Simulation summary

## Fe2V3Sb(PO4)6 (P1)
HSE06 results
theoretical least direct gap: 3.05 eV
theoretical band gap with spin-orbit coupling: 3.04 eV

## Ag$_{4}$MgMo$_{2}$Te$_{8}$O$_{24}$ (P1, #1)
r2SCAN+U results
theoretical least direct gap: 1.94 eV
theoretical band gap with spin-orbit coupling: 1.93 eV